Computed values

* BiSbWO6 in No. 8: DFT (PBEsol) (remark: doubtful: the cell and its end members may not have kept one structure) ΔE_mix vs. C2/m Bi2WO6 and C2/m Sb2WO6 1.879 meV per atom